{"formula": "InGaZnO₄ in the amorphous phase", "case": "O atom (bonded to 1 In, 1 Ga and 1 Zn; 3.91 Å from the defect) at an O vacancy holding one H (charge -1; as H on metal; the missing O was bonded to 2 In and 1 Ga; nearest metals In at 1.9 Å, In at 2.5 Å, Ga at 3.1 Å, Ga at 3.7 Å and Ga at 3.8 Å)", "xc": "r2SCAN", "remark": "not checked against measurements; a learned potential made the glass; it may ionize in a larger cell; metals trap two of the electrons, and in HSE06 such forms are almost never as stable as charge +1; without the cell's charged background, about 0.2 eV higher per unit of positive charge; with the core hole its sign may differ", "initial-state oxygen 1s core-electron binding energy minus its mean value in the film without defects [eV]": -0.92, "initial-state chemical shift of the O 1s XPS binding energy from the same atom's defect-free value [eV]": -0.04}